Calculated properties

[r²SCAN] Nb2ReRh in #225: formation enthalpy = -0.26 eV per atom
[r2SCAN, of the electrons alone, at long wavelengths] Rb2TeI2Cl4 in #87: Δn = 0.292, n = 1.949
[r²SCAN] BaIr2 in #227: formation enthalpy = -0.12 eV per atom
[r²SCAN] GePoO4 in #88: ε(0) = 40.5